Computed values

Within SevenNet-0 (machine-learned potential), Fe2B [C2/m] is found to have a lowest optical phonon at the zone centre (negative if imaginary) of 191.3 cm⁻¹.
the Hf-W-Pd compound Hf2WPd [P4/mmm, tetragonal] (uniaxial [110] strain of +4.5%) was studied in DFT-PBEsol, where its lowest optical phonon at the zone centre (negative if imaginary) equals 82.13 cm⁻¹.
KInS [Cmcm] was studied in PET-MAD-S 1.6 (machine-learned potential), where its lowest optical phonon at the zone centre (negative if imaginary) equals 55.04 cm⁻¹.
Within PET-OMAD-S (machine-learned potential), ordered CuIn0.5Al0.5S2 [I-42m, tetragonal] ([001] axis strained by -4.5%, remaining dimensions unchanged) is found to have a lowest optical phonon at the zone centre (negative if imaginary) of 60.66 cm⁻¹.